DFT results

Compound & Space group & System & Method & Work function φ [eV] \\
\hline
intermetallic Y$_{8}$Ti(1 0 1) slab & I4/mmm, No. 139 & d$_{slab}$ = 8.8 Å & r2SCAN & 2.82 \\